DFT results

At the DFT-HSE06 level, MnNi5Ga6 (space group Immm) (+1% biaxial strain in the (001) plane) (remark: not the ground state; doubtful: it relaxed to a cell whose proportions differ from the given one's by over 8%) shows a magnetic moment of 0.4 μB/atom.